Crystal & Space group & Case & Functional & Remark & Result \\
\hline
Al5W intermetallic & P6322, No. 182 & W vacancy paired with an O interstitial defect & r²SCAN & - & relaxation volume (216-site supercell) 9.0 Å³; distance from the defect atom to the nearest Al atom 1.81 Å; distance from the O defect atom to the center of the vacant site 2.44 Å \\
wurtzite ZnO & - & Si incorporated on the Zn sublattice paired with Ag incorporated on the Zn sublattice, lowest formation energy configuration for each q & r²SCAN & not checked against measurements & relaxation volume (charge +2, Fermi level at the valence band top) 7.6 Å³; relaxation volume (charge +2, Fermi level at the conduction band bottom) 10.9 Å³; slope of the formation energy with tensile biaxial strain in the (001) plane (charge +2, Fermi level at the valence band top) -150 meV/%; slope of the formation energy with tensile strain under uniaxial stress along [100] (charge +2, Fermi level at the valence band top, minimum over orientations) -57 meV/%; slope of the formation energy with tensile strain under uniaxial stress along [100] (charge +2, Fermi level at the valence band top, maximum over orientations) -18 meV/% \\